Simulation summary

amorphous SiO2 with 4.1 F per nm², etch step (*O)SiF3 + HF(g) + NH3(g) → *OH + NH3(g) + SiF4(g) (HF breaking the last Si-O back bond, with NH3 as the proton's relay; once the site has reacted with 1 HF), at the Si that starts bonded to F at 1.56, F at 1.57, F at 1.57 and O at 1.61 Å, whose 1.61 Å bond breaks, 1.45 nm² cell; HSE06-D3(BJ)//r2SCAN+rVV10 with a ωB97M-V cluster correction (remark: r2SCAN+rVV10 missed its lab check on barriers; a barrierless path may exist; a higher saddle may lie on the way; one patch of a glass that a learned potential made; one site of one small amorphous model; the saddle covers only a later part of the step; the surface is metastable, as it has a lower form); E(TS) − E(separated reactants) -1.07 eV
amorphous Si3N4 with 4.3×10¹⁴ cm⁻² NH2 and 4.3×10¹⁴ cm⁻² NH, reaction [C5H7O2]* + Mo(C6H6)2 → [C5H7O2]Mo(C6H6)* + C6H6 at a full inhibitor layer of acetylacetone (enol) (bound by Hacac + NH2* → C5H7O2* + NH3; 3.4 per nm²), 1.16 nm² of surface per supercell; optB88-vdW//r2SCAN+rVV10 (remark: not checked against measurements; a structure isn't fully relaxed; from a constrained structure, not a true saddle; its edge-sharing tetrahedra may be unusually reactive; one patch of a glass that a learned potential made; the slab has a lower form; the top may be a constrained point on the way into the layer); apparent barrier (transition state vs. separated reactants) 0.78 eV
clean Ru(0001) surface, reaction [C2H3O2]* + MoCl5 → Cl* + [C2H3O2]MoCl4* at a full inhibitor layer of acetic acid (bound by AcOH → C2H3O2* + ½ H2; 7.6 per nm²), less one molecule per cell,, 1.57 nm² of surface per supercell; optB88-vdW//r2SCAN+rVV10 (remark: not checked against measurements; from a constrained structure, not a true saddle; the top may be a constrained point on the way into the layer); apparent barrier (transition state vs. separated reactants) -0.71 eV
amorphous Al2O3 surface with an OH density of 7.2 nm⁻², reaction O-[C3H9Si]* + MoOF4 → O-MoOF3* + [C3H9Si]F at a full inhibitor layer of (dimethylamino)trimethylsilane (bound by SiMe3(NMe2) + H* → SiC3H9* + C2H7N; 2.7 per nm²), less one molecule per cell,, 1.11 nm² of surface per supercell; optB88-vdW//r2SCAN+rVV10 (remark: not checked against measurements; an unconfirmed saddle; one patch of a glass that a learned potential made; the slab has a lower form); apparent barrier (transition state vs. separated reactants) -0.51 eV; ETS − EIS, with the adsorbed state as initial state (IS) 0.95 eV